First-principles data

isolated slab with 8 metal-atom layers built from bulk ferroelectric Pca21 ZrO2 in the (001) orientation, polar axis c, with 2 × (O replaced by 2 F) on each face per 27 Å² cell, faces named by its polarization as cut; r2SCAN+rVV10 (remark: not checked against measurements; the film left that phase as it relaxed, and what it became depends on the search); mean bond length of F bound to 2 cations (at the polarization's negative face): 2.12 Å; mean Bader charge of F bound to 2 cations (at the polarization's negative face): -0.75 e; mean bond length of O bound to 3 cations (at the polarization's negative face): 2.08 Å; mean Bader charge of O bound to 3 cations (at the polarization's negative face): -1.29 e